| Formula | Theory | Remark | Energy of adsorption (negative = exothermic) [eV] | ΔE_form (ref. CH4(g) and H2(g)) [eV] |
|---|---|---|---|---|
| cyclo-CH2CHCHCH2CHCHCHCH adsorbed on Cu(111) | RPBE//rev-vdW-DF2 | the same calculation in rev-vdW-DF2 missed its lab check | 1.03 | 11.52 |